Computed values

crystal, space group, case, method, result
tetragonal Li2Pd4BiAsO8, P4mm, -, DFT-PBE, volume 13.3 Å³/atom
monoclinic Ru3Co5Si8 (ruthenium cobalt silicide), Cm, -, DFT-PBE, magnetic moment 0.05 μB/atom
Ba2ZrSnO6, Fm-3m, -, PW91, lowest optical phonon at the zone centre (negative if imaginary) 103.3 cm⁻¹
trigonal NaLi5P2 (sodium lithium phosphide), P3m1, under biaxial strain of +1% in the (0001) plane, DFT-PBEsol, volume 16.1 Å³/atom